Calculated properties

Task: estimate the DFT (r2SCAN) result for the (031) surface of Li5BO4 (space group Pmmn).
Answer: surface formation energy 0.8 J m⁻²

Task: estimate the hybrid DFT (HSE06) result for ZnMn4O5 (space group I-4, no. 82).
Answer: magnetization M 0.0 Bohr magnetons per atom

Q: What does r2SCAN+rVV10 give for Rb3CaY3Te7 (space group R3m, no. 160)?
A: The bulk modulus is 32 GPa.

Q: What does DFT (r2SCAN) give for PtAu2MoO6 (space group Cmmm)?
A: The largest site-resolved magnetic moment is 0.45 μ_B, the magnetization is 0.00 T, the Fermi-level spin polarization magnitude is 0.00 % and the min(E_non-FM) − E_FM is -23 meV per magnetic atom.